formula & space group & theory & result \\
\hline
PrCoAl4 & Pmma & r2SCAN & interband imaginary permittivity ε″ at 3 eV 19; interband imaginary permittivity ε″ at 5 eV 9.0 \\
SrZnAl2 & Cmcm & r2SCAN & interband imaginary permittivity ε″ at 3 eV 15; interband imaginary permittivity ε″ at 5 eV 4.3 \\
YAu4Sb & F-43m & r2SCAN & interband imaginary permittivity ε″ at 0.5 eV 40; interband imaginary permittivity ε″ at 0.75 eV 57; interband imaginary permittivity ε″ at 1 eV 47; interband imaginary permittivity ε″ at 1.25 eV 42; interband imaginary permittivity ε″ at 1.5 eV 42; interband imaginary permittivity ε″ at 2 eV 36 \\
Ir2AgZn9 & P4/mmm & r2SCAN & interband imaginary permittivity ε″ at 3 eV 11; interband imaginary permittivity ε″ at 5 eV 7.2 \\
BaAg2Bi2 & P4/nmm & r²SCAN+rVV10 & interband imaginary permittivity ε″ at 3 eV 15; interband imaginary permittivity ε″ at 5 eV 6.2 \\
LaCoAl & C2/m & r2SCAN & interband imaginary permittivity ε″ at 3 eV 18; interband imaginary permittivity ε″ at 5 eV 7.6 \\
SmCu2Si2 & I4/mmm & r2SCAN & interband imaginary permittivity ε″ at 3 eV 14; interband imaginary permittivity ε″ at 5 eV 9.9 \\
SrAgAu10 & Pmmm & r2SCAN & interband imaginary permittivity ε″ at 0.5 eV 99; interband imaginary permittivity ε″ at 0.75 eV 34; interband imaginary permittivity ε″ at 1 eV 16; interband imaginary permittivity ε″ at 1.25 eV 11; interband imaginary permittivity ε″ at 1.5 eV 11; interband imaginary permittivity ε″ at 2 eV 13 \\
Ca2Pt4P3 & I-4m2 & r2SCAN & interband imaginary permittivity ε″ at 0.5 eV 28; interband imaginary permittivity ε″ at 0.75 eV 19; interband imaginary permittivity ε″ at 1 eV 18; interband imaginary permittivity ε″ at 1.25 eV 26; interband imaginary permittivity ε″ at 1.5 eV 23; interband imaginary permittivity ε″ at 2 eV 13 \\
BaAg5Ga7 & Imm2 & r2SCAN & interband imaginary permittivity ε″ at 3 eV 13; interband imaginary permittivity ε″ at 5 eV 4.2 \\
Ba3ScTa2O9 & P-3m1 & r2SCAN & interband imaginary permittivity ε″ at 3 eV 0.02; interband imaginary permittivity ε″ at 5 eV 1.8 \\
Heusler GdAg2In & - & r2SCAN & interband imaginary permittivity ε″ at 3 eV 13; interband imaginary permittivity ε″ at 5 eV 7.3 \\
CaCoIrB2 & I-4m2 & r2SCAN & interband imaginary permittivity ε″ at 3 eV 6.9; interband imaginary permittivity ε″ at 5 eV 6.3 \\
BaSr2Au6 & P6/mmm & r2SCAN & interband imaginary permittivity ε″ at 3 eV 6.2; interband imaginary permittivity ε″ at 5 eV 4.8 \\
Ca3MgCu3 & Cmcm & r2SCAN & interband imaginary permittivity ε″ at 0.5 eV 89; interband imaginary permittivity ε″ at 0.75 eV 48; interband imaginary permittivity ε″ at 1 eV 32; interband imaginary permittivity ε″ at 1.25 eV 19; interband imaginary permittivity ε″ at 1.5 eV 13; interband imaginary permittivity ε″ at 2 eV 7.5 \\
Sr2GaSi & Amm2 & r2SCAN & interband imaginary permittivity ε″ at 3 eV 12; interband imaginary permittivity ε″ at 5 eV 5.9 \\
GdIrCu & Imma & r2SCAN & interband imaginary permittivity ε″ at 0.5 eV 48; interband imaginary permittivity ε″ at 0.75 eV 48; interband imaginary permittivity ε″ at 1 eV 42; interband imaginary permittivity ε″ at 1.25 eV 36; interband imaginary permittivity ε″ at 1.5 eV 30; interband imaginary permittivity ε″ at 2 eV 25 \\
Ag3Au2Zn3 & Pmmm & r2SCAN & interband imaginary permittivity ε″ at 0.5 eV 72; interband imaginary permittivity ε″ at 0.75 eV 30; interband imaginary permittivity ε″ at 1 eV 15; interband imaginary permittivity ε″ at 1.25 eV 8.1; interband imaginary permittivity ε″ at 1.5 eV 5.4; interband imaginary permittivity ε″ at 2 eV 7.3 \\
PdAgAu & C2/m & r2SCAN & interband imaginary permittivity ε″ at 0.5 eV 36; interband imaginary permittivity ε″ at 0.75 eV 28; interband imaginary permittivity ε″ at 1 eV 20; interband imaginary permittivity ε″ at 1.25 eV 21; interband imaginary permittivity ε″ at 1.5 eV 20; interband imaginary permittivity ε″ at 2 eV 17 \\
YMg2Au & Cmcm & r2SCAN & interband imaginary permittivity ε″ at 0.5 eV 66; interband imaginary permittivity ε″ at 0.75 eV 47; interband imaginary permittivity ε″ at 1 eV 34; interband imaginary permittivity ε″ at 1.25 eV 29; interband imaginary permittivity ε″ at 1.5 eV 28; interband imaginary permittivity ε″ at 2 eV 19 \\
NiCu4Zn5 & P4/mmm & r2SCAN & interband imaginary permittivity ε″ at 3 eV 9.6; interband imaginary permittivity ε″ at 5 eV 6.1 \\
CuAu6Ge & I4/mmm & r2SCAN & interband imaginary permittivity ε″ at 0.5 eV 140; interband imaginary permittivity ε″ at 0.75 eV 62; interband imaginary permittivity ε″ at 1 eV 31; interband imaginary permittivity ε″ at 1.25 eV 23; interband imaginary permittivity ε″ at 1.5 eV 17; interband imaginary permittivity ε″ at 2 eV 12 \\
LaCu4Ga & Cmmm & r2SCAN & interband imaginary permittivity ε″ at 0.5 eV 91; interband imaginary permittivity ε″ at 0.75 eV 59; interband imaginary permittivity ε″ at 1 eV 44; interband imaginary permittivity ε″ at 1.25 eV 28; interband imaginary permittivity ε″ at 1.5 eV 21; interband imaginary permittivity ε″ at 2 eV 9.0 \\
Mg14NiGa & Amm2 & r2SCAN & interband imaginary permittivity ε″ at 0.5 eV 129; interband imaginary permittivity ε″ at 0.75 eV 87; interband imaginary permittivity ε″ at 1 eV 72; interband imaginary permittivity ε″ at 1.25 eV 61; interband imaginary permittivity ε″ at 1.5 eV 42; interband imaginary permittivity ε″ at 2 eV 18 \\
Y2GaBi & Cmcm & r²SCAN+rVV10 & interband imaginary permittivity ε″ at 0.5 eV 16; interband imaginary permittivity ε″ at 0.75 eV 17; interband imaginary permittivity ε″ at 1 eV 21; interband imaginary permittivity ε″ at 1.25 eV 14; interband imaginary permittivity ε″ at 1.5 eV 14; interband imaginary permittivity ε″ at 2 eV 16 \\
PtRhSe4 & P2/m & r²SCAN+rVV10 & interband imaginary permittivity ε″ at 0.5 eV 8.6; interband imaginary permittivity ε″ at 0.75 eV 20; interband imaginary permittivity ε″ at 1 eV 30; interband imaginary permittivity ε″ at 1.25 eV 22; interband imaginary permittivity ε″ at 1.5 eV 18; interband imaginary permittivity ε″ at 2 eV 19 \\
Mg5In6Bi & Immm & r2SCAN & interband imaginary permittivity ε″ at 3 eV 7.1; interband imaginary permittivity ε″ at 5 eV 1.5 \\
Pd6ScO8 & Fm-3m & r2SCAN & interband imaginary permittivity ε″ at 0.5 eV 1.2; interband imaginary permittivity ε″ at 0.75 eV 0.73; interband imaginary permittivity ε″ at 1 eV 1.3; interband imaginary permittivity ε″ at 1.25 eV 1.1; interband imaginary permittivity ε″ at 1.5 eV 0.28; interband imaginary permittivity ε″ at 2 eV 5.0 \\
La4OsPtBr2 & P2/m & r²SCAN+rVV10 & interband imaginary permittivity ε″ at 3 eV 10; interband imaginary permittivity ε″ at 5 eV 6.5 \\
Li12Mg3Si4 & I-43d & r2SCAN & interband imaginary permittivity ε″ at 0.5 eV 13; interband imaginary permittivity ε″ at 0.75 eV 26; interband imaginary permittivity ε″ at 1 eV 31; interband imaginary permittivity ε″ at 1.25 eV 11; interband imaginary permittivity ε″ at 1.5 eV 9.9; interband imaginary permittivity ε″ at 2 eV 25 \\
Mg2Cu3Au4 & C2/m & r2SCAN & interband imaginary permittivity ε″ at 3 eV 8.4; interband imaginary permittivity ε″ at 5 eV 4.6 \\
Pt5CuAg2 & I4/mmm & r2SCAN & interband imaginary permittivity ε″ at 0.5 eV 118; interband imaginary permittivity ε″ at 0.75 eV 92; interband imaginary permittivity ε″ at 1 eV 77; interband imaginary permittivity ε″ at 1.25 eV 45; interband imaginary permittivity ε″ at 1.5 eV 32; interband imaginary permittivity ε″ at 2 eV 21 \\